| formula | case | functional | remark | result |
|---|---|---|---|---|
| slab model of the tetragonal ZrO2 (101) surface (P42/nmc, free-standing, 5 cation layers) | orientation given for a 3.6 × 3.6 × 5.2 Å bulk cell, each surface carrying 3 adsorbed HCl per 45 Å² | one-shot HSE06 on r2SCAN+rVV10 orbitals and geometries | not checked against measurements; sensitive to the arrangement of H; the k-mesh can miss a band edge | electron affinity (from the bulk band edge, mean of both faces) 3.39 eV |
| a free-standing (101) film of 8 cation layers cut from polar orthorhombic (Pca21) Hf0.5Zr0.5O2 | polar axis c, Hf and Zr in alternate planes, with 1 × (OH⁻ added on the positive face and H⁺ added on the negative face) per 37 Å² cell | HSE06 on r2SCAN+rVV10 geometries | not checked against measurements; sensitive to the arrangement of H; the k-mesh can miss a band edge | electron affinity (from the bulk band edge, polarization's positive face) 1.36 eV; electron affinity (from the bulk band edge, polarization's negative face) 1.14 eV |
| unsupported 6-cation-layer (010) slab cleaved from ferroelectric o-HfO2 (Pca21) | bare slab, polar direction along c | HSE06 on r2SCAN+rVV10 geometries | not checked against measurements; the k-mesh can miss a band edge | electron affinity (from the bulk band edge, mean of both faces) 2.42 eV |